Computed values

Compound, Symmetry, Theory, Mean Bader charge (Na) [e], Mean Bader charge (Bi) [e], Mean Bader charge (Cr) [e], Mean Bader charge (Se) [e]
Na₃Bi₂CrSe₆, C2/m, r2SCAN+rVV10, 0.85, 1.17, 1.31, -1.04